Crystal; Symmetry; Case; Functional; Result
quartz (silica); P3_221; B–Mg complex (B(Si)–Mg(Si)), charge -2, spin 1/2, about C1 symmetry, nucleus: B with 4 O at 1.44 to 1.47 Å, part of the defect, 1.47 Å from the atom with the most spin; r2SCAN on HSE06 geometries; "C_Q(¹¹B) -0.35 MHz; Voronoi spin population of the atom -0.015 electrons"
c-boron nitride; -; B vacancy (V(B)), charge 0, spin 3/2, about Td symmetry, nucleus: B with 4 N at 1.56 Å, 3.85 Å from the atom with the most spin, mean of 12 alike; HSE; "C_Q(¹¹B) -0.03 MHz; Voronoi spin population of the atom 0.004 electrons; net p-electron spin within the atom's projector augmented-wave sphere 0.002 electrons"
diamond cubic Si; Fd-3m; B on Si's site next to a vacancy of Si, charge -1, spin 1, about C3v symmetry, nucleus: B with 3 Si at 2.04 Å, part of the defect, 4.16 Å from the atom with the most spin; HSE; "C_Q(¹¹B) 4.33 MHz; η_Q 0.00; Voronoi spin population of the atom -0.006 electrons; net p-electron spin within the atom's projector augmented-wave sphere -0.001 electrons"
4H-silicon carbide; -; B–B complex (B(C)–B(Si)), 4H polytype, charge -1, spin 1/2, on the hexagonal site of Si and the quasi-cubic site of C, about Cs symmetry, nucleus: B with 3 C at 1.69 to 1.70 Å, part of the defect, 2.05 Å from the atom with the most spin; r2SCAN on HSE06 geometries; "C_Q(¹¹B) 1.78 MHz; Voronoi spin population of the atom 0.207 electrons"